First-principles data

Q: What does HSE06 give for interstitial H near the interface of Si3N4 on Si(001) (1.3 Å into the amorphous Si3N4 from interface 2, bonded to 1 N at charge +1, bonded to 1 Si at charge -1) (remark: one site in one model; its depth differs with its charge)?
A: The net spin polarization N↑ − N↓ in charge state -1 is 0.00 μ_B, the nearest-neighbor distance of the H atom, to Si, charge state -1 is 1.463 Å and the Q(H) from IAO analysis, charge state -1 is -0.18 e.

Task: estimate the HSE06 result for an O vacancy near the interface of SiO2 on the polar faces of GaN (1.4 Å into the amorphous SiO2 from interface 2, the N face, (000-1), of GaN against SiO2, at a site bonded to 2 Si) (remark: one site in one model).
Answer: net spin polarization N↑ − N↓ in charge state 0 0.00 μ_B and closest Si–Si distance across the vacancy at charge 0 2.37 Å

Task: estimate the HSE06 result for interstitial vanadium inside the layer in free-standing monolayer 2H-MoS2 (remark: the same atoms are lower as another defect; such sites, shapes and spins missed their lab check).
Answer: total spin moment, charge state +1 0.0 μ_B, d_min(V–Mo) in charge state +1 2.26 Å, QB(V) at q = +1 1.19 e, total spin moment, charge state 0 1 μ_B, d_min(V–Mo) in charge state 0 2.03 Å and QB(V) at q = 0 1.16 e

Q: What does HSE06 give for P_Se in free-standing monolayer 2H-WSe₂ (remark: such sites, shapes and spins missed their lab check)?
A: The total spin moment, charge state 0 is 1 μ_B, the d_min(P–W) in charge state 0 is 2.37 Å, the QB(P) at q = 0 is -0.56 e, the total spin moment, charge state -1 is 0.0 μ_B, the d_min(P–W) in charge state -1 is 2.44 Å and the QB(P) at q = -1 is -0.63 e.

Q: What does HSE06 give for a threefold-coordinated C atom with one dangling bond and three Si neighbours, near the interface between SiO₂ and the polar (0001) and (000-1) faces of 4H-SiC (model no. 2) (1.0 Å into the 4H-SiC from interface 2, the C face, (000-1), of 4H-SiC against SiO2) (remark: one site in one model)?
A: The net spin polarization N↑ − N↓ in charge state 0 is 1 μ_B, the nearest-neighbor distance of the C atom, to Si, charge state 0 is 1.843 Å, the Q(C) from IAO analysis, charge state 0 is -0.84 e and the largest atomic Hirshfeld spin population, on C, charge state 0 is 0.59 μ_B.

Q: What does HSE06 give for complex of one oxygen vacancy and 2 fluorine atoms near the a-Al₂O₃/a-InGaZnO₄ interface (0.4 Å into the amorphous Al2O3 from interface 2) (remark: one site in one model)?
A: The net spin polarization N↑ − N↓ in charge state 0 is 0.00 μ_B.

Q: What does HSE06 give for an O monovacancy close to the am-Al₂O₃/beta-Ga₂O₃(2̄01) heterointerface (6.0 Å into the β-Ga2O3 from interface 2, at a site bonded to 4 Ga) (remark: one site in one model)?
A: The net spin polarization N↑ − N↓ in charge state 0 is 0.00 μ_B and the closest Ga–Ga distance across the vacancy at charge 0 is 2.84 Å.

Q: What does HSE06 give for an O vacancy near the interface of amorphous HfO2 on amorphous In2O3 (6.5 Å into the amorphous In2O3 from interface 2, at a site bonded to 4 In) (remark: one site in one model)?
A: The net spin polarization N↑ − N↓ in charge state 0 is 0.00 μ_B and the closest In–In distance across the vacancy at charge 0 is 3.01 Å.

Task: estimate the r2SCAN+rVV10 result for one H2 molecule on free-standing monolayer 1H-WS2 with two S vacancies, one in each face and as close as they can be (dissociated and chemisorbed) (remark: one such state, which may not be the lowest).
Answer: M_tot (spin) 0.00 μ_B

Q: What does HSE06 give for O-vacancy defect near the interface of an amorphous HfO₂ film on amorphous InGaZnO₄ (5.2 Å into the amorphous InGaZnO4 from interface 2, at a site bonded to 1 Ga + 2 In) (remark: one site in one model)?
A: The net spin polarization N↑ − N↓ in charge state 0 is 0.00 μ_B and the smallest Ga-In spacing across the vacancy for defect charge 0 is 2.70 Å.

Q: What does r2SCAN give for a single interstitial Al atom in a-LaAlO₃ (charge +1, mean over cells' lowest sites) (remark: a learned potential made the glass)?
A: The total spin moment of the cell is 0 μ_B.

Q: What does HSE06 give for complex of one oxygen vacancy and 2 fluorine atoms near the a-SiO₂/a-InGaZnO₄ interface (1.6 Å into the amorphous SiO2 from interface 1) (remark: one site in one model)?
A: The net spin polarization N↑ − N↓ in charge state 0 is 0.00 μ_B.

Task: estimate the HSE06 result for a Si vacancy with added 2 H near the interface of HfO2/SiO2 on Si0.75Ge0.25(001) strained to Si (3.1 Å into the Si0.75Ge0.25 from interface 1, the upper (001) face of Si0.75Ge0.25 against SiO2) (remark: one site in one model).
Answer: net spin polarization N↑ − N↓ in charge state -1 1 μ_B and largest atomic Hirshfeld spin population, on Si, charge state -1 0.28 μ_B

Task: estimate the HSE06 result for an As dangling bond (backed by one Al, one Ga and one In) with added F near the interface of Al2O3 on As-terminated In0.5Ga0.5As(001) (0.8 Å into the In0.5Ga0.5As from interface 2, the lower As-terminated (001) face of In0.5Ga0.5As against Al2O3) (remark: one site in one model).
Answer: net spin polarization N↑ − N↓ in charge state 0 0.00 μ_B, nearest-neighbor distance of the F atom, to As, charge state 0 1.813 Å and Q(F) from IAO analysis, charge state 0 -0.51 e

Task: estimate the HSE06 result for O-vacancy defect near the interface of an amorphous Al₂O₃ film on amorphous In₃GaZn₂O₈ (2.0 Å into the amorphous Al2O3 from interface 1, at a site bonded to 2 Al + 1 In) (remark: one site in one model).
Answer: net spin polarization N↑ − N↓ in charge state +1 1 μ_B, smallest Al-In spacing across the vacancy for defect charge +1 3.56 Å and largest atomic Hirshfeld spin population, on In, charge state +1 0.49 μ_B

Q: What does HSE06 give for an O vacancy with added H near the interface of amorphous Al2O3 on amorphous InGa3Zn2O8 (0.8 Å into the amorphous InGa3Zn2O8 from interface 2) (remark: one site in one model; the passivant doesn't stay bonded at the defect)?
A: The net spin polarization N↑ − N↓ in charge state +2 is 1 μ_B, the nearest-neighbor distance of the H atom, to O, charge state +2 is 1.001 Å, the Q(H) from IAO analysis, charge state +2 is 0.36 e and the largest atomic Hirshfeld spin population, on Ga, charge state +2 is 0.22 μ_B.

Q: What does HSE06 give for an O vacancy near the interface of SiO2 on Si(001) under 1.5% biaxial compression (0.3 Å into the Si from interface 1, at a site bonded to 2 Si) (remark: one site in one model)?
A: The net spin polarization N↑ − N↓ in charge state 0 is 0.00 μ_B and the closest Si–Si distance across the vacancy at charge 0 is 2.54 Å.

Task: estimate the HSE06 result for H interstitial near the amorphous ZrO₂/amorphous Al₂O₃ interface (5.8 Å into the amorphous ZrO2 from interface 2, bonded to 1 O at charge +1, bonded to 2 Zr at charge -1) (remark: one site in one model).
Answer: net spin polarization N↑ − N↓ in charge state +1 0.00 μ_B, nearest-neighbor distance of the H atom, to O, charge state +1 0.977 Å and Q(H) from IAO analysis, charge state +1 0.38 e

Task: estimate the HSE06 result for near-interfacial V_O defect with one H atom added, a-HfO₂ on a-In₃GaZn₂O₈ (0.5 Å into the amorphous In3GaZn2O8 from interface 1) (remark: one site in one model; the passivant doesn't stay bonded at the defect).
Answer: net spin polarization N↑ − N↓ in charge state +3 0.00 μ_B, nearest-neighbor distance of the H atom, to O, charge state +3 0.969 Å and Q(H) from IAO analysis, charge state +3 0.36 e

Q: What does HSE06 give for H interstitial near the interface of SiO₂ and Si₀.₅Ge₀.₅(001) strained to Si (2.1 Å into the Si0.5Ge0.5 from interface 1, bonded to 2 Si at charge +1, bonded to 1 Si at charge -1) (remark: one site in one model)?
A: The net spin polarization N↑ − N↓ in charge state 0 is 1 μ_B, the nearest-neighbor distance of the H atom, to Si, charge state 0 is 1.488 Å, the Q(H) from IAO analysis, charge state 0 is -0.14 e and the largest atomic Hirshfeld spin population, on Si, charge state 0 is 0.51 μ_B.

Q: What does HSE06 give for V_N near the Si₃N₄/GaN interface on the polar faces of GaN (5.3 Å into the amorphous Si3N4 from interface 2, the N face, (000-1), of GaN against Si3N4, at a site bonded to 3 Si) (remark: one site in one model)?
A: The net spin polarization N↑ − N↓ in charge state 0 is 1 μ_B, the closest Si–Si distance across the vacancy at charge 0 is 2.33 Å and the largest atomic Hirshfeld spin population, on Si, charge state 0 is 0.40 μ_B.

Task: estimate the r2SCAN+rVV10 result for an individual Br atom on a suspended single-layer h-BN membrane with an isolated boron monovacancy (at the transition state for passing through).
Answer: M_tot (spin) 0.00 μ_B

Q: What does HSE06 give for interstitial hydrogen near the GeO₂/Ge(001) heterointerface (0.8 Å into the amorphous GeO2 from interface 1, bonded to 1 O at charge +1, bonded to 1 O at charge -1) (remark: one site in one model)?
A: The net spin polarization N↑ − N↓ in charge state +1 is 0.00 μ_B, the nearest-neighbor distance of the H atom, to O, charge state +1 is 1.014 Å and the Q(H) from IAO analysis, charge state +1 is 0.38 e.

Task: estimate the r2SCAN result for an additional Zn atom dissolved in a-SiC:H (42% H) (charge 0, mean over cells' lowest sites) (remark: the glass is a bond-switching model).
Answer: total spin moment of the cell 0 μ_B